With r²SCAN on r²SCAN+rVV10 geometries, we obtain for a surface Co atom (bonded to 9 Co, and to F of the adsorbate; level with the adsorbate-free surface's top heavy atom; one of 6 alike) beside reacted NF3 (split into N (on Co) and 3 × F (on Co)) on bare Co(0001) slab (θ = 1.19 nm⁻²) (remark: other products may be lower) a Bader effective charge of cobalt in the ground state of 0.20 e, a Bader charge of Co with the core hole (hole charge included) of 0.06 e, a Co atomic spin moment (ground state) of 1.96 Bohr magnetons, a site-resolved Co spin moment after core-hole creation of 0.61 Bohr magnetons and a full span of initial-state Co 2p3/2 XPS shifts within the set of like atoms (highest − lowest) of 0.05 eV.
Calculations on a surface Co atom (bonded to 7 Si, and to C of the adsorbate; 1.2 Å below the adsorbate-free surface's top heavy atom) beside intact adsorbed W(CO)6 on uncovered (111) face of CoSi2 with a terminal silicon–cobalt–silicon trilayer (θ = 0.91 nm⁻²) with r²SCAN on r²SCAN+rVV10 geometries (remark: partly dissociated, with a bond stretched by over 18%; at best metastable, as a reacted form is lower) yield a Bader effective charge of cobalt in the ground state of -1.05 e and a Bader charge of Co with the core hole (hole charge included) of -0.75 e.